RbZnP [P-6m2, hexagonal]
functional: r²SCAN
CBM effective mass: 0.18 m0

Rb2KOCl [Cmcm]
functional: AM05
CBM effective mass: 0.39 m0

LaNiBi [F-43m, cubic]
functional: rMS-RPBEl
CBM effective mass: 0.48 m0

CsScCdBr6 [P312]
functional: r²SCAN
remark: doubtful
CBM effective mass: 1.42 m0